Simulation summary

Compound  Symmetry  System  Theory  E_form [eV per atom]  lab value
monoclinic BaCoTeO6  C2/c  -  r²SCAN+U  -1.70  -
cubic PaGe3  Pm-3m  -  r²SCAN  -0.41  -
rhombohedral Bi2Se3  R-3m  -  r²SCAN+rVV10  -0.44  formation enthalpy -33.9 kcal/mol (298 K, vapour pressure)
trigonal Hf2BCl2  P-3m1  -  HSE06+D3  -1.55  -
orthorhombic CaPdBi  Pnma  -  r²SCAN+rVV10  -0.82  -
TiVN2  Fd-3m  -  r²SCAN  -1.61  -
MnCoGa  P-3m1  -  r²SCAN  -0.23  -
trigonal NiF2  P-31m  -  r²SCAN+rVV10  -2.25  NiF2 (P42/mnm): formation enthalpy -157.5 kcal/mol (298 K)
orthorhombic CaIrPb  Pnma  -  r²SCAN  -0.39  -
orthorhombic Cu2MnO3  Cmc21  -  r²SCAN  -1.05  -
antiperovskite La3AlC  -  -  PBE  -0.18  -
trigonal BiCuTeBr2  P-3m1  -  HSEsol  -0.48  -
orthorhombic ReO3Cl  Pmn21  -  r²SCAN+rVV10  -1.43  -
orthorhombic Ba4TiSiO8  F222  -  r²SCAN  -2.77  -
tetragonal LiZrNi2H6  P4/mmm  -  PBEsol  -0.41  -
Ir2WGa  Pmmn  no spin  r²SCAN  -0.18  -
tetragonal CuThNTe  P4/nmm  -  r²SCAN+D4  -1.34  -
orthorhombic Na2HgCl4  Cmmm  -  r²SCAN+rVV10  -1.58  -
cubic Rb2TeBr6  -  -  PBE  -1.06  -
trigonal RbLu3O4F2  P-3m1  -  r²SCAN  -3.61  -
rhombohedral BiGaO3  R3c  -  r²SCAN  -1.64  -
monoclinic Li3BN2  C2/m  -  r²SCAN+rVV10  -0.95  Li3BN2 (phase not stated): formation enthalpy -534.5 kJ/mol (298 K, oxide melt solution calorimetry)
orthorhombic TlI3  Pmma  -  r²SCAN+rVV10  -0.30  -
orthorhombic GdZrReB6  Pmma  -  r²SCAN  -0.77  -